## LaPd2Sb2 (space group P4/nmm)
r2SCAN+rVV10 results
density of states within about 0.4 eV of the Fermi level: 0.384 states/eV per atom

## YSc<sub>2</sub>AlN<sub>4</sub> (space group Pmmm)
r²SCAN results
computed band gap: 0.58 eV

## c-BN
GGA-PBE results
lattice constant a: 3.623 Å
density: 3.466 g/cm³
mean distance to the nearest neighbour: 1.569 Å
mean distance from N to its 4 nearest neighbours: 1.569 Å
experiment: a = 3.615 Å (zinc blende, high-pressure form), density = 3.48 g/cm³ (cubic, zincblende, theoretical density)

## ordered Sn<sub>0.5</sub>Ge<sub>0.5</sub>S<sub>0.5</sub>Se<sub>0.5</sub> (space group Pm), two-dimensional crystal, number of layers: 4
rVV10 results
mean distance to the nearest neighbour: 2.586 Å
height between the outermost atoms: 19.76 Å
mean spacing of the layers: 5.692 Å